Crystal  Functional  Remark  E_m of the Cr–vacancy complex on Ru sites [eV]
Cr diffusion in bulk hcp Ru  DFT-r2SCAN  this method missed its lab check  2.14